Computed values

Compound  Space group  Case  Functional  Remark  Result
rutile cobalt(II) fluoride  -  neutral missing fluorine atom, biaxially strained by -1.6% in the (001) plane, cell of 24 atoms  PW91  -  net spin moment of the cell 23 μB; largest spin moment on one atom 2.673 μB
Cr2O6V  No. 136  iron replacing vanadium, 1 out of 4  PBEsol  doubtful: the moment doesn't fit the electron count, so bands are partly filled on this k-mesh  net spin moment of the cell 19.5 μB; largest spin moment on one atom 2.163 μB
BaSrTi2O6  Amm2  N substituting for O (site 4 of 4), 16.7% N  PW91  -  net spin moment of the cell 1 μB; largest spin moment on one atom 0.822 μB
CdH4O4Zn  No. 10  copper replacing zinc, 1 out of 4  LDA  -  net spin moment of the cell 1 μB; largest spin moment on one atom 0.602 μB
ordered Ge0.5Si0.5O2  No. 20  antimony replacing silicon, 1 out of 4  PBEsol  -  net spin moment of the cell 1 μB; largest spin moment on one atom 0.213 μB
Al5InN6  No. 156  oxygen replacing nitrogen (site 2 of 6), with 16.7% oxygen  r2SCAN  doubtful  net spin moment of the cell 0.207 μB; largest spin moment on one atom 0.042 μB
NbO4Ti  No. 119  zirconium replacing titanium, 1 out of 5  r2SCAN  -  net spin moment of the cell 3.345 μB; largest spin moment on one atom 0.488 μB
Ga3Al2As5  R3m  neutral Ga-on-As antisite (site 1 of 5), 40-atom cell  HSE06+D3(BJ)-ATM  doubtful  net spin moment of the cell 0.500 μB; largest spin moment on one atom 0.060 μB
ordered Mg0.5Zn0.5Se  No. 156  gallium replacing magnesium, with 11.1% gallium  PBEsol  doubtful  net spin moment of the cell 0.490 μB; largest spin moment on one atom 0.129 μB
ordered Mg0.125Zn0.875O  No. 156  neutral missing zinc atom (site 6 of 7), 48-atom supercell  PBE  doubtful: the moment doesn't fit the electron count, so bands are partly filled on this k-mesh  net spin moment of the cell 1.683 μB; largest spin moment on one atom 0.302 μB
ordered Mg0.75Zn0.25S  No. 187  lithium replacing zinc, 1 out of 4  PBEsol  doubtful: the moment doesn't fit the electron count, so bands are partly filled on this k-mesh  net spin moment of the cell 0.541 μB; largest spin moment on one atom 0.025 μB
InGaS2  P-6m2  neutral Ga vacancy, 32-atom cell  PBE+D3(BJ)  doubtful: the moment doesn't fit the electron count, so bands are partly filled on this k-mesh  net spin moment of the cell 0.888 μB; largest spin moment on one atom 0.066 μB
diaboleite (Cl2CuH4O4Pb2)  -  neutral missing chlorine atom (4-fold site), 26-atom supercell  PBEsol  -  net spin moment of the cell 1 μB; largest spin moment on one atom 0.373 μB
Co4GeSi3  R3  Pt substituting for Co (next to 6 Co, 1 Ge and 6 Si), 12.5% Pt  PBE  doubtful  net spin moment of the cell 0.000 μB; largest spin moment on one atom 0.000 μB
CsHClF  Ima2  O substituting for Cl, 1 in 8  LDA  -  net spin moment of the cell 1 μB; largest spin moment on one atom 0.770 μB
GaAl3O6  R3  neutral Ga vacancy, 40-atom cell  LDA  -  net spin moment of the cell 3 μB; largest spin moment on one atom 0.422 μB
C2SiTi  No. 156  indium replacing silicon (site 2 of 3), 1 out of 9  RPBE  doubtful  net spin moment of the cell 0.458 μB; largest spin moment on one atom 0.035 μB
silica  No. 5  aluminum replacing silicon (site 3 of 4), with 25% aluminum  PBEsol  -  net spin moment of the cell 1 μB; largest spin moment on one atom 0.289 μB
barium disilicide  No. 62  gallium replacing silicon (site 3 of 3), 1 out of 16  PBE+D4  doubtful  net spin moment of the cell 0.220 μB; largest spin moment on one atom 0.077 μB
ordered SnS1.5Se0.5  No. 156  arsenic replacing sulfur (site 3 of 3), 1 out of 12  PBE+D3(BJ)  doubtful: the moment doesn't fit the electron count, so bands are partly filled on this k-mesh  net spin moment of the cell 0.777 μB; largest spin moment on one atom 0.137 μB
AlB2P3  No. 36  mercury replacing aluminum, 1 out of 12  HSE06  doubtful  net spin moment of the cell 1 μB
BaMn2Sb2  I4/mmm  La substituting for Ba, 1 in 5  PBEsol  doubtful  net spin moment of the cell 0.242 μB; largest spin moment on one atom 3.542 μB
AsIn4P2Sb  No. 1  tin replacing antimony, 1 out of 4  PBEsol  doubtful  net spin moment of the cell 0.125 μB; largest spin moment on one atom 0.012 μB
As2EuIn2  No. 194  neutral arsenic interstitial, 30-atom supercell  PBEsol  -  net spin moment of the cell 40.74 μB; largest spin moment on one atom 6.689 μB
SmSI-type hafnium nitride chloride  -  oxygen replacing chlorine, +1.6% biaxial strain in the (0001) plane (indexed on the ordered cell), 12.5% O doping  LDA  -  net spin moment of the cell 0.987 μB; largest spin moment on one atom 0.330 μB
rhombohedral aluminum carbide  No. 166  phosphorus replacing carbon (5-fold site), 1 out of 12  rSCAN  doubtful  net spin moment of the cell 0.107 μB; largest spin moment on one atom 0.004 μB
Cu2InO4Sc  No. 164  zinc replacing indium, -1% (0001) epitaxial strain, dopant fraction 1/4  PBEsol  doubtful  net spin moment of the cell 1 μB
Cd5STe4  Cm  Bi substituting for Te (site 1 of 4), 1 in 12  PBE+D3  doubtful: the moment doesn't fit the electron count, so bands are partly filled on this k-mesh  net spin moment of the cell 0.555 μB; largest spin moment on one atom 0.096 μB
alpha-cristobalite GeO2  P41212  Al substituting for Ge, 1 in 8  mBJ  -  net spin moment of the cell 1 μB; largest spin moment on one atom 0.264 μB
ordered Sn0.5Ge0.5O2  No. 65  phosphorus replacing oxygen (next to 1 Ge and 2 Sn), 1 out of 16  PBEsol  -  net spin moment of the cell 1 μB; largest spin moment on one atom 0.312 μB
Sc2GaAlN4  I-4  neutral Ga vacancy, 32-atom cell  PBEsol  doubtful: the moment doesn't fit the electron count, so bands are partly filled on this k-mesh  net spin moment of the cell 0.873 μB; largest spin moment on one atom 0.136 μB
Sb4Se3Te3  Pm  neutral Se-on-Sb antisite (next to 4 Se and 2 Te), 40-atom cell  vdW-DF-cx  doubtful  net spin moment of the cell 0.283 μB; largest spin moment on one atom 0.075 μB